Calculated properties

atomic H adsorbed on Si-terminated tetragonal WSi2(112) precovered with 14.5 F per nm², 1.24 nm² cell
functional: rev-vdW-DF2
remark: the surface itself rearranges; the layer rearranges into a lower form than its reference; the layer has a lower arrangement that the search missed; may include a further rebuilding of the surface
smallest bond length between H of the adsorbate and Si of the surface: 1.62 angstrom
smallest bond length between H of the adsorbate and W of the surface: 1.90 angstrom